First-principles data

Q: What does DFT-r2SCAN give for rhombohedral Ag₄AlCaZn₂ in #166?
A: The mean atomic volume is 18.6 Å3/atom.

Q: What does DFT-r2SCAN give for triclinic Ag₂Ga₂Mg₄Zn in #2?
A: The mean atomic volume is 18.5 Å3/atom.

Q: What does r2SCAN+rVV10 give for Nb2S in P4/nmm?
A: The mean atomic volume is 17.2 Å3/atom.

Q: What does r2SCAN+rVV10 give for rhombohedral HoI₆NaTl₂ in #146?
A: The mean atomic volume is 41.2 Å3/atom.